DFT results

tetragonal CsSbSr (#129) by r²SCAN+rVV10 -> total magnetic moment per atom 0.00 μB/atom
CaPtP2F2 (P21/c), no spin by r²SCAN -> formation energy from the elements -2.30 eV per atom
orthorhombic Cu3FS (#57) by HSE06+D3 -> formation energy from the elements -0.59 eV per atom
trigonal Ag2TcZn (#164) by r²SCAN -> formation energy from the elements -0.01 eV per atom
orthorhombic PSe3Y (#62) by r²SCAN+rVV10 -> V/N 26.4 Å3/atom
zinc-blende lithium fluoride by r²SCAN+rVV10 -> total magnetic moment per atom 0.00 μB/atom
orthorhombic IrTa (#51) by r²SCAN+rVV10 -> mass density 19.60 g cm⁻³, cohesive energy Ec 8.58 eV per atom, density of states at the Fermi level 0.805 per eV per atom
monoclinic CoFeN4Sr4 (#11) by r²SCAN -> V/N 18.5 Å3/atom